DFT results

r²SCAN+rVV10 run on BiGa2S4 (space group P4/nnc), (110) surface plane finished: IE (semilocal DFT) = 5.64 eV, EA (semi-local DFT) = 2.80 eV
r²SCAN+rVV10 run on ZnBeGe2N4 (space group Pc), (100) surface plane, against: water (remark: from the mean of two faces 0.6 eV apart) finished: IE (semilocal DFT) = 6.29 eV, EA (semi-local DFT) = 3.23 eV
r²SCAN+rVV10 run on NaAlTe2 (space group I-42d), (101) surface, against: water finished: IE (semilocal DFT) = 5.67 eV, EA (semi-local DFT) = 2.85 eV
r2SCAN run on Al8SbAs7 (space group F-43m), (110) surface plane finished: IE (semilocal DFT) = 5.38 eV, EA (semi-local DFT) = 4.00 eV
r²SCAN+rVV10 run on pyrite-type cobalt phosphosulfide, (100) surface plane, atoms: as cut finished: IE (semilocal DFT) = 6.08 eV, EA (semi-local DFT) = 4.65 eV
r2SCAN run on Lu2MoO6 (space group C2/c), (110) surface plane, atoms: as cut, against: SiC finished: IE (semilocal DFT) = 9.96 eV, EA (semi-local DFT) = 7.67 eV
r2SCAN run on Zn2GaO2N (space group Cmc21), (010) surface plane finished: IE (semilocal DFT) = 6.03 eV, EA (semi-local DFT) = 4.62 eV
r²SCAN+rVV10 run on Sb(BF4)F4 (space group P21/c), (001) surface plane finished: IE (semilocal DFT) = 11.09 eV, EA (semi-local DFT) = 5.72 eV
r2SCAN run on barium zincate (BaZnO2) (space group P3121), (01-12) surface plane (remark: about 1.0 eV less on a face of like energy) finished: IE (semilocal DFT) = 5.07 eV, EA (semi-local DFT) = 2.22 eV
r²SCAN+rVV10 run on PtGeSe (space group Pca21), (100) surface plane, atoms: as cut finished: IE (semilocal DFT) = 5.68 eV, EA (semi-local DFT) = 4.87 eV
r²SCAN+rVV10 run on BaGe7N10 (space group Pc), (010) surface, atoms: as cut finished: IE (semilocal DFT) = 5.06 eV, EA (semi-local DFT) = 2.16 eV
r2SCAN run on YIn(BO3)2 (space group R-3), (10-14) surface plane, atoms: as cut finished: IE (semilocal DFT) = 7.02 eV, EA (semi-local DFT) = 2.32 eV
r²SCAN+rVV10 run on PbAs2O6 (space group P-31m), (10-11) surface plane finished: IE (semilocal DFT) = 7.13 eV, EA (semi-local DFT) = 4.15 eV
r²SCAN+rVV10 run on CaMn2F6 (space group P-31m), (10-11) surface plane finished: IE (semilocal DFT) = 5.43 eV, EA (semi-local DFT) = 2.60 eV
r²SCAN+rVV10 run on Dy3SbO3 (space group C2/m), (100) surface plane, atoms: as cut (remark: 4f levels left out) finished: IE (semilocal DFT) = 2.73 eV, EA (semi-local DFT) = 2.04 eV
r²SCAN+rVV10 run on diarsenic trisulfide (As2S3) (space group P-1), (01-1) surface plane finished: IE (semilocal DFT) = 6.05 eV, EA (semi-local DFT) = 4.77 eV
r²SCAN+rVV10 run on B1 lead sulphide, (100) surface plane finished: IE (semilocal DFT) = 4.31 eV, EA (semi-local DFT) = 3.69 eV [experimental value: PbS (Fm-3m): ionisation energy 5 eV (photoemission threshold), electron affinity 4.6 eV (300 K)]
r2SCAN run on BeCdGe2P4 (space group I-4), (110) surface plane (remark: from the mean of two faces 0.4 eV apart) finished: IE (semilocal DFT) = 5.44 eV, EA (semi-local DFT) = 4.19 eV
r²SCAN+rVV10 run on TlErTe2 (space group R-3m), (10-14) surface plane (remark: 4f levels left out) finished: IE (semilocal DFT) = 4.02 eV, EA (semi-local DFT) = 3.27 eV
r²SCAN+rVV10 run on K2SnTe3 (space group P-1), (111) surface plane (remark: about 0.8 eV less on a face of like energy) finished: IE (semilocal DFT) = 4.69 eV, EA (semi-local DFT) = 4.07 eV
r²SCAN+rVV10 run on thallium tetrafluoroaluminate (TlAlF4) (space group P4/mbm), (001) surface plane finished: IE (semilocal DFT) = 6.24 eV, EA (semi-local DFT) = 1.59 eV
r²SCAN+rVV10 run on BiScSe3 (space group Pnma), (001) surface plane finished: IE (semilocal DFT) = 5.75 eV, EA (semi-local DFT) = 4.41 eV
r2SCAN run on Ga4TiO8 (space group C2/m), (010) surface, against: SiC finished: IE (semilocal DFT) = 7.22 eV, EA (semi-local DFT) = 4.22 eV
r²SCAN+rVV10 run on inverse spinel magnesium indium oxide (space group P4122), (001) surface plane, against: water (remark: about 0.4 eV more on a face of like energy) finished: IE (semilocal DFT) = 6.45 eV, EA (semi-local DFT) = 4.36 eV
r²SCAN+rVV10 run on HgCd3Se4 (space group P-43m), (110) surface plane finished: IE (semilocal DFT) = 5.87 eV, EA (semi-local DFT) = 5.31 eV
r²SCAN+rVV10 run on β-zinc oxalate, (001) surface plane finished: IE (semilocal DFT) = 7.83 eV, EA (semi-local DFT) = 4.16 eV
r²SCAN+rVV10 run on Cu2ZnSiTeSe3 (space group P1), (023) surface plane finished: IE (semilocal DFT) = 5.30 eV, EA (semi-local DFT) = 4.08 eV
r²SCAN+rVV10 run on β-NaFeO2-type magnesium silicon nitride, (010) surface plane finished: IE (semilocal DFT) = 5.86 eV, EA (semi-local DFT) = 1.11 eV
r2SCAN run on In6MoO12 (space group R-3), (0001) surface plane, against: water finished: IE (semilocal DFT) = 7.21 eV, EA (semi-local DFT) = 4.46 eV
r²SCAN+rVV10 run on Cu2ZnSiTe2Se2 (space group C2), (111) surface plane (remark: from the mean of two faces 0.5 eV apart) finished: IE (semilocal DFT) = 5.44 eV, EA (semi-local DFT) = 4.53 eV
r²SCAN+rVV10 run on AgInTe2 (space group I-42d), (110) surface, atoms: as cut, against: water finished: IE (semilocal DFT) = 5.00 eV, EA (semi-local DFT) = 4.45 eV
r2SCAN run on orthorhombic gadolinium scandate, (100) surface plane, atoms: as cut, against: InP finished: IE (semilocal DFT) = 7.42 eV, EA (semi-local DFT) = 2.80 eV, semilocal CBO vs. InP = 1.54 eV, semilocal valence band offset (hole barrier) from InP = 2.05 eV, minimum band offset relative to InP (semilocal DFT) = 1.54 eV